Computed values

formula, space group, system, functional, remark, hole mass (harmonic mean over directions) [m_e]
rhombohedral MgSnSi2O6, R3, "two-dimensional (2D) nanosheet, 2 layers", HSE06+D3, doubtful, 7.191